Simulation summary

tetragonal Ga₃Pd₄Ca₂Sb (#115), neutral V_Pd center (site 2 of 3), 30 atoms/cell by r²SCAN+SOC -> density of states N(E) averaged over approximately EF ± 0.4 eV 0.410 states/eV per atom
monoclinic Ag₂Pd₃Pt (#11) by r²SCAN+SOC -> density of states N(E) averaged over approximately EF ± 0.4 eV 0.904 states/eV per atom
rhombohedral V₂TiZrN₄ (#160), O_N center (site 4 of 8), x_O = 12.5% by LDA -> density of states N(E) averaged over approximately EF ± 0.4 eV 0.633 states/eV per atom
tetragonal Pt₄CaGe₂ (#136) by r²SCAN+SOC -> density of states N(E) averaged over approximately EF ± 0.4 eV 0.401 states/eV per atom